Simulation summary

crystal	space group	theory	remark	highest Γ-point phonon frequency [1/cm]
CaZnO2	Pnma	r2SCAN	without LO-TO splitting	630